DFT results

Task: estimate the PET-OMat-S (machine-learned potential) result for Hf3Zr3AuSb2 (#189).
Answer: atomic volume 22.0 A^3/atom

Q: What does DFT (PBEsol) give for La2Ni4AuSb3 (#115)?
A: The atomic volume is 19.2 A^3/atom.

Q: What does MACE-MPA-0+D3(BJ) (machine-learned potential) give for CdHgSeTe (#8)?
A: The atomic volume is 32.5 A^3/atom.

Task: estimate the r2SCAN meta-GGA result for La2NiAgZn (#11).
Answer: atomic volume 23.6 A^3/atom

Task: estimate the DFT (PBEsol) result for MgZrNi2 (#123).
Answer: atomic volume 14.8 A^3/atom

Task: estimate the DFT (PBEsol) result for Rh4Co5 (#139).
Answer: atomic volume 11.9 A^3/atom

Task: estimate the r2SCAN meta-GGA result for Ni5Sn3 (#65).
Answer: atomic volume 14.1 A^3/atom

Q: What does r2SCAN meta-GGA give for Ba4S3O (P-43m)?
A: The atomic volume is 38.0 A^3/atom.